Computed values

* cubic perovskite BaNbO3 (Pm-3m, no. 221): LDA (remark: doubtful: it includes the strain energy of another functional's geometry) energy of formation -3.26 eV/atom
* CoFeMoPt (P4/nmm, no. 129), 1 + 1 superlattice: WC density of states within about 0.4 eV of the Fermi level 0.924 states/eV per atom, spin polarisation near the Fermi level -16.62 %, largest spin moment on one atom 2.702 μB
* Al2Co3Ga2Mn (P4/mmm, no. 123), 4 + 4 superlattice: GGA-PBEsol density 7.568 g/cm³, mean distance to the nearest neighbour 2.461 Å, lattice constant a 2.808 Å, lattice constant c 23.66 Å, mean distance from Ga to its 8 nearest neighbours 2.479 Å, mean distance from Al to its 8 nearest neighbours 2.474 Å
* Mn2Ir5Rh5 (Pmmm), 1 + 1 superlattice: GGA-PBEsol density 16.28 g/cm³, mean distance to the nearest neighbour 2.650 Å, lattice constant a 3.779 Å, lattice constant b 3.787 Å, lattice constant c 11.30 Å, mean distance from Rh to its 12 nearest neighbours 2.673 Å